Computed values

- regular Hf-O bond near the interface of monoclinic HfO2(001) on amorphous SiO2, 0.3 Å into the monoclinic HfO2 from interface 1, total charge 0, reaction: Hf-O + NH3 → Hf-NH2 + H-O: r2SCAN (remark: one path at one site in one model; not checked against measurements) energy of the initial state relative to the neutral site alone and NH3 in the gas -1.00 eV, energy of the transition state relative to the neutral site alone and NH3 in the gas 1.23 eV, energy of the final state relative to the neutral site alone and NH3 in the gas 0.47 eV
- V_O near the a-SiO2/a-InGaZnO4 interface, model 2, 5.4 Å into the amorphous SiO2 from interface 1, total charge 0, reaction: Si-Si + NH3 → Si-NH2 + H-Si: HISS (remark: one path at one site in one model; not checked against measurements) energy of the initial state relative to the neutral site alone and NH3 in the gas -0.30 eV, energy of the transition state relative to the neutral site alone and NH3 in the gas 2.51 eV, energy of the final state relative to the neutral site alone and NH3 in the gas 0.30 eV
- oxygen vacancy near the interface of a HfO2/SiO2 bilayer on (001)-oriented Si0.75Ge0.25 strained to the lattice parameter of Si, 0.3 Å into the Si0.75Ge0.25 from interface 1, the upper (001) face of Si0.75Ge0.25 against SiO2, total charge 0, reaction: Si-Si + NH3 → Si-NH2 + H-Si: r2SCAN (remark: one path at one site in one model; not checked against measurements) energy of the initial state relative to the neutral site alone and NH3 in the gas -1.87 eV, energy of the transition state relative to the neutral site alone and NH3 in the gas 1.88 eV, energy of the final state relative to the neutral site alone and NH3 in the gas 0.53 eV
- host In-O bond close to the interface of an amorphous Al2O3 film on amorphous InGaZnO4, 2.0 Å into the amorphous InGaZnO4 from interface 1, total charge 0, reaction: In-O + NH3 → In-NH2 + H-O: HISS (remark: one path at one site in one model; the bonds that change differ from those named; an end point may not be fully relaxed; not checked against measurements) energy of the initial state relative to the neutral site alone and NH3 in the gas 0.20 eV
- host Ga-O bond close to the interface of an amorphous Al2O3 film on amorphous In3GaZn2O8, 0.4 Å into the amorphous Al2O3 from interface 1, total charge 0, reaction: Ga-O + NH3 → Ga-NH2 + H-O: r2SCAN (remark: one path at one site in one model; not checked against measurements) energy of the initial state relative to the neutral site alone and NH3 in the gas 0.14 eV
- O vacancy adjacent to the Si(001)/SiO2 interface in model 2, 1.4 Å into the Si from interface 1, total charge 0, reaction: Si-Si + NH3 → Si-NH2 + H-Si: RPBE (remark: one path at one site in one model; the bonds that change differ from those named; may include a change elsewhere in the stack; not checked against measurements) energy of the initial state relative to the neutral site alone and NH3 in the gas 0.69 eV, energy of the transition state relative to the neutral site alone and NH3 in the gas 1.82 eV, energy of the final state relative to the neutral site alone and NH3 in the gas 1.08 eV
- regular C-C bond near the SiO2/4H-SiC interface (polar faces, model 4), 1.1 Å into the 4H-SiC from interface 1, the Si face, (0001), of 4H-SiC against SiO2, total charge 0, reaction: C-C + NH3 → C-NH2 + H-C: HISS (remark: one path at one site in one model; not checked against measurements) energy of the initial state relative to the neutral site alone and NH3 in the gas 0.65 eV, energy of the transition state relative to the neutral site alone and NH3 in the gas 4.05 eV, energy of the final state relative to the neutral site alone and NH3 in the gas 1.76 eV